Simulation summary

compound; space group; case; functional; remark; formation enthalpy [eV]
Hf2Zr5NbN8; P2/m; neutral niobium antisite on the zirconium site (NbZr) (site 2 of 2), relative to the pure elements, supercell of 32 atoms; BEEF-vdW; doubtful: it includes the strain energy of another functional's geometry; 1.5
TlNiGaF6; P312; neutral oxygen interstitial (O_i), relative to the pure elements, supercell of 27 atoms; BEEF-vdW; doubtful: it includes the strain energy of another functional's geometry; 2.2
Ru6IrAg; P4/mmm; neutral Ag vacancy, 32-atom cell, from the pure elements; PBEsol; -; 1.6
Ti2Mn3Si; P63/mmc; neutral manganese-site vacancy (VMn), relative to the pure elements, supercell of 36 atoms; r2SCAN; -; 2.1
Cs2Hg3Se4; C2/m; neutral cesium-site vacancy (VCs), relative to the pure elements, supercell of 36 atoms; PBEsol; -; 2.9
CaTi2IrO8; Cmmm; neutral oxygen self-interstitial (O_i), relative to the pure elements, supercell of 24 atoms; r2SCAN; -; 1.2
Ca2MnBr6; -; neutral bromine-site vacancy (VBr) (next to 3 Ca) in a sheet, relative to the pure elements, supercell of 27 atoms; r²SCAN+rVV10; doubtful: it includes the strain energy of another functional's geometry; 5.1
TaFePt14; P4/mmm; neutral nitrogen interstitial (N_i), relative to the pure elements, supercell of 32 atoms; PBEsol; -; 2.4
Zn4STe3; Amm2; neutral Te-on-Zn antisite (next to 1 S and 3 Te), 32-atom cell, from the pure elements; PBEsol; -; 2.5
BaCuGa3; I4mm; neutral hydrogen interstitial (H_i), relative to the pure elements, supercell of 25 atoms; MACE-MPA-0 (machine-learned potential); -; -0.1
Y4Au3Zn; P4/mmm; neutral gold antisite on the zinc site (AuZn), relative to the pure elements, supercell of 32 atoms; BEEF-vdW; doubtful: it includes the strain energy of another functional's geometry; -0.8
InGa6P2As5; Cm; neutral gallium antisite on the phosphorus site (GaP) (next to 2 Ga and 2 In), relative to the pure elements, supercell of 28 atoms; LDA; doubtful: it includes the strain energy of another functional's geometry; 1.9
Pt5Se9Te; P3m1; neutral Se vacancy (site 2 of 9), 60-atom cell, from the pure elements; MS-B86bl; doubtful: it includes the strain energy of another functional's geometry; 1.7
ordered Ge0.5Si3Sn0.5C3; Cm; neutral silicon-site vacancy (VSi) (site 5 of 6), relative to the pure elements, supercell of 28 atoms; PBEsol; -; 0.8
Ta2Ru5Al3; P-1; neutral ruthenium-site vacancy (VRu) (site 2 of 3), relative to the pure elements, supercell of 30 atoms; SG4; doubtful: it includes the strain energy of another functional's geometry; 2.7
Ti2NbRh3; P4/mmm; neutral Rh-on-Ti antisite, 24-atom cell, from the pure elements; HSE06; doubtful: it includes the strain energy of another functional's geometry; 0.9